Calculated properties

Formula	Space group	Functional	Result
Zn5In2Te8	I-4m2	hybrid DFT (HSE06)	density 5.531 g/cm³; mean distance to the nearest neighbour 2.663 Å; lattice constant a 8.741 Å; lattice constant c 12.39 Å; mean distance from Te to its 3 nearest neighbours 2.698 Å
monoclinic Pd3PtS8	C2/m	DFT (r2SCAN)	density 6.005 g/cm³; mean distance to the nearest neighbour 2.163 Å; lattice constant a 9.641 Å; lattice constant b 7.745 Å; lattice constant c 7.463 Å; β of the conventional cell 130.1 °
monoclinic La6SbBi2As3	C2	DFT-PBEsol	density 7.020 g/cm³; mean distance to the nearest neighbour 3.087 Å; lattice constant a 7.740 Å; lattice constant b 13.42 Å; lattice constant c 7.734 Å; β of the conventional cell 109.8 °
monoclinic Mo6MnFeAl4C4	Cm	DFT (r2SCAN)	density 6.906 g/cm³; mean distance to the nearest neighbour 2.222 Å; lattice constant a 26.79 Å; lattice constant b 2.982 Å; lattice constant c 5.168 Å; β of the conventional cell 101.1 °
tetragonal NiPdTl12	I4/mmm	DFT (r2SCAN)	density 11.36 g/cm³; mean distance to the nearest neighbour 2.970 Å; mean distance from Pd to its 8 nearest neighbours 2.899 Å; mean distance from Ni to its 8 nearest neighbours 2.817 Å
monoclinic Cu4ZnHgGe2S2Se6	Cm	DFT (r2SCAN)	density 5.770 g/cm³; mean distance to the nearest neighbour 2.344 Å; lattice constant a 11.01 Å; lattice constant b 7.944 Å; lattice constant c 7.917 Å; β of the conventional cell 90.36 °
orthorhombic Ag3PTe4	Pmn2_1	DFT (r2SCAN)	density 5.915 g/cm³; mean distance to the nearest neighbour 2.594 Å; lattice constant a 8.747 Å; lattice constant b 7.616 Å; lattice constant c 7.290 Å; mean distance from Te to its nearest neighbour 2.500 Å
monoclinic TiAl3Cu	Cm	DFT-PBEsol	density 4.281 g/cm³; mean distance to the nearest neighbour 2.689 Å; lattice constant a 8.540 Å; lattice constant b 3.854 Å; lattice constant c 6.173 Å; β of the conventional cell 132.7 °